Calculated properties

Crystal; Symmetry; Case; Theory; Remark; Result
AgAl5(10-10) surface; P-3m1, no. 164; d_slab = 7.4 Å; HSE06; doubtful; density of states within about 0.2 eV of the Fermi level 0.297 states/eV per atom
MgRh2Pt; P4/mmm, no. 123; Pb substitutional on Mg (Pb_{Mg}), on 1 of 8 sublattice sites; LDA; doubtful: it includes the strain energy of another functional's geometry; substitution energy 1.72 eV
In4N3P; P3m1, no. 156; neutral vacancy on the N sublattice (V_{N}) (site 2 of 3), 32-atom supercell, elemental reference states; PET-OMat-S (machine-learned potential); -; formation energy 1.10 eV
scandium tantalate; P2/m, no. 10; -; MACE-MPA-0+D3(BJ) (machine-learned potential); -; bulk modulus 84 GPa
Ge9Si5; Cm; neutral Si-on-Ge antisite (site 8 of 9), 42-atom cell, Si-rich; r2SCAN; -; formation energy 0.03 eV
SrMoN3; P1; Se substituting for N (site 4 of 6), 1 in 18; PET-OMat-S (machine-learned potential); -; substitution energy 0.82 eV
MgTe; Pmmn; (010) surface, 7.0 Å film; BLYP; -; ionization potential 5.07 eV
Pt4Cu3Al3; P3m1, no. 156; -; r2SCAN; -; density of states within about 0.2 eV of the Fermi level 0.358 states/eV per atom
orthorhombic lanthanum indate; -; Lu substitutional on La (Lu_{La}), on 1 of 8 sublattice sites; HSE06; doubtful: it includes the strain energy of another functional's geometry; substitution energy 0.39 eV
ScPdAuAg; I-4m2, no. 119; -; LDA; -; "density of states within about 0.2 eV of the Fermi level 0.413 states/eV per atom; mean Fermi velocity 4.862 10⁵ m/s"
LaAg2AlIn; P4/mmm, no. 123; -; vdW-DF3-opt1; -; volume 22.5 Å³/atom
Sc6FeZn5; C2/m, no. 12; Lu substitutional on Sc (Lu_{Sc}) (next to 1 Fe, 6 Sc and 7 Zn), on 1 of 12 sublattice sites; r2SCAN+rVV10+SOC; -; density of states within about 0.4 eV of the Fermi level 0.604 states/eV per atom
Pd5Sn7; I4mm; -; HSEsol; -; density of states within about 0.4 eV of the Fermi level 0.286 states/eV per atom
Ti4TaAl5; P4/mmm; -; SevenNet-l3i5 (machine-learned potential); without LO-TO splitting; highest zone-center phonon 316 cm-1
Zr6FeBi2; P31m, no. 157; neutral vacancy on the Zr sublattice (V_{Zr}) (14-fold site), periodic cell with 27 atoms; r2SCAN; -; largest shift of a host atom 0.306 Å
BaPdGa; P63/mmc, no. 194; neutral vacancy on the Ba sublattice (V_{Ba}), 24-atom supercell, elemental reference states; SevenNet-0 (machine-learned potential); -; formation energy 2.35 eV
MnCo2Sn; Fm-3m, no. 225; Nb substitutional on Sn (Nb_{Sn}), on 1 of 8 sublattice sites; r2SCAN; -; "lattice constant a 5.952 Å; mean distance from the doped site to its 8 nearest neighbours 2.517 Å; change in volume per atom 0.060 %"
Ba2RuInO6; Fm-3m, no. 225; Hg substitutional on In (Hg_{In}), on 1 of 4 sublattice sites; LDA; "not the ground state; doubtful: it includes the strain energy of another functional's geometry"; substitution energy 3.71 eV
Ni2SnTe2; P63/mmc, no. 194; -; HSE06+D3(BJ); doubtful: it includes the strain energy of another functional's geometry; formation energy -0.39 eV/atom
ScRu4Sn3; I4/mmm, no. 139; Al substitutional on Sn (Al_{Sn}) (site 2 of 2), on 1 of 12 sublattice sites; HISS; -; density of states within about 0.4 eV of the Fermi level 0.176 states/eV per atom
MgFe6Ge4(0001) surface; R-3m, no. 166; d_slab = 13.0 Å; r2SCAN; -; "mean distance to the nearest neighbour 2.532 Å; distance between the film's outermost nuclei 12.22 Å; shortest distance between two atoms 2.482 Å"
CeRuAsO(101) surface; P4/nmm, no. 129; d_slab = 10.8 Å; PBEsol+SOC; -; magnetic moment 0.12 μB/atom
Ba4SrMg3Si4; Pm; -; r2SCAN; -; formation energy -0.41 eV/atom
Y2InGaAl3N7; Cm; -; r2SCAN; -; electron effective mass 0.28 m_e